SevenNet-0 (machine-learned potential) run on Ti2HfN3 (space group P-3m1, #164), O_{N} defect (next to 3 Hf and 3 Ti), 1 out of 12 finished: energy of substitution = -1.40 eV
PET-OMAD-S (machine-learned potential) run on In6P5Sb (space group P1, #1), Sn_{P} defect (site 4 of 5), 1 out of 15 finished: energy of substitution = 1.35 eV
r2SCAN+D3(BJ)-ATM run on HgSe (space group R3m, #160), P_{Se} defect, -1.2% biaxial strain in the (111) plane, 1/16 doping finished: energy of substitution = 1.18 eV
PBE+D3(BJ) run on ordered InSe0.75S0.25 (space group P3m1, #156), I_{Se} defect (site 1 of 3), 1 out of 12 finished: energy of substitution = 0.83 eV
PET-OMat-S (machine-learned potential) run on Cr3Si-type AlNb3, Fe_{Al} defect, 1 out of 8 finished: energy of substitution = 0.42 eV
WC run on CdZnO2 (space group R3m), F substituting for O (next to 3 Cd and 1 Zn), 1 in 14 finished: energy of substitution = -1.03 eV
PBEsol run on ordered Sn0.4Si0.6 (space group C2/m, #12), Al_{Sn} defect (next to 1 Si and 3 Sn), 1 out of 12 finished: energy of substitution = -0.34 eV
rSCAN run on WBaO4 (space group C2/c, #15), Cl_{O} defect, 1 out of 16 (remark: doubtful: it includes the strain energy of another functional's geometry) finished: energy of substitution = 3.12 eV
PBEsol run on MgZnO2 (space group Cm), In substituting for Zn (site 2 of 3), 1 in 9 finished: energy of substitution = 1.04 eV
PET-OMAD-S (machine-learned potential) run on ZnBaOS (space group Cmcm, #63), La_{Ba} defect, 1 out of 8 finished: energy of substitution = 0.63 eV
AM05 run on β-Si3N4 (space group P63/m), C substituting for N (site 1 of 2), 1 in 16 (remark: doubtful: it includes the strain energy of another functional's geometry) finished: energy of substitution = 4.02 eV
PBEsol run on Ga6PAs5 (space group P3m1, #156), In_{Ga} defect (site 1 of 6), 1 out of 18 finished: energy of substitution = 0.25 eV
PBEsol run on η-MgZn2 (space group P63/mmc), Sc substituting for Mg, 1 in 12 (remark: doubtful) finished: energy of substitution = -1.05 eV
LAK run on HfSiS (space group P4/nmm, #129), Zr_{Hf} defect, -1% biaxial strain in the (001) plane, 1/8 doping (remark: doubtful: it includes the strain energy of another functional's geometry) finished: energy of substitution = -0.26 eV
r2SCAN+rVV10 run on Zr2CN (space group R-3m, #166), Hf_{Zr} defect, 1 out of 14 (remark: doubtful: it includes the strain energy of another functional's geometry) finished: energy of substitution = -0.14 eV
PBEsol+D3(BJ) run on Ba2HF3 (space group R3m, #160), Se_{F} defect (site 3 of 3), 1 out of 12 (remark: doubtful: it includes the strain energy of another functional's geometry) finished: energy of substitution = 6.53 eV
SevenNet-0 (machine-learned potential) run on FeB-type TiB, Hf_{Ti} defect, 1 out of 16 finished: energy of substitution = 0.54 eV
PET-OMAD-S (machine-learned potential) run on ordered Ga0.5Al0.5As0.5Sb0.5 (space group R3m, #160), Ge_{Al} defect, 1 out of 7 finished: energy of substitution = 1.12 eV
PBEsol run on TiSiO4 (space group C2, #5), Hf_{Ti} defect, 1 out of 6 (remark: doubtful) finished: energy of substitution = -0.46 eV
r2SCAN run on W (space group Im-3m), Zn substituting for W, 1 in 32 (remark: doubtful) finished: energy of substitution = 1.14 eV
PBE+D3(BJ) run on cubic CdSe (space group F-43m, #216), As_{Se} defect, 1 out of 16 (remark: doubtful: it includes the strain energy of another functional's geometry) finished: energy of substitution = 2.06 eV
WC run on Chevrel-phase InMo6Se8, Br_{Se} defect (3-fold site), 1 out of 16 (remark: doubtful: it includes the strain energy of another functional's geometry) finished: energy of substitution = -0.55 eV
PET-OMat-S (machine-learned potential) run on Sn2S3Se (space group Ima2), P substituting for Se, 1 in 4 finished: energy of substitution = 1.61 eV
PBEsol run on ilmenite-type ZnSnO3 (space group R-3), Bi substituting for Sn, 1 in 8 finished: energy of substitution = 2.63 eV